Simulation summary

## Nb4 S8 V1 (P63/mmc, hexagonal), neutral sulfur monovacancy (v_S) (4-fold site), 26-atom cell, from the pure elements
DFT (PBEsol) results
E_f: 3.88 eV

## PtAu (P4/mmm)
DFT (PBE) results
incompressibility: 190 GPa

## ZnSnSb2 (P-4m2), (001) surface, 4.7 Å film
DFT (PBEsol) results
vacuum work function: 4.66 eV

## Cr1 I3, 2D form
revPBE results
E_vac − E_CBM: 4.43 eV

## ordered InP0.5As0.5(11-20) slab (R3m, rhombohedral), 10.7 Å film
PBEsol+D3 results
calculated band-gap energy: 0.75 eV

## Co5 Ti1 (R32, rhombohedral)
DFT (PBE) results
remark: doubtful
volume: 11.4 Å³ per atom

## Pd1 Te2 (C2/m, monoclinic)
LAK results
electronic density of states near the Fermi level (within about 0.4 eV): 0.457 states/eV per atom

## 3R-ZrCl2
DFT (LDA) results
remark: doubtful: it includes the strain energy of another functional's geometry
formation energy from the elements: -2.08 eV atom⁻¹
measured: ZrCl2 (phase not stated): formation enthalpy -120 kcal/mol (single crystal, 298.15 K)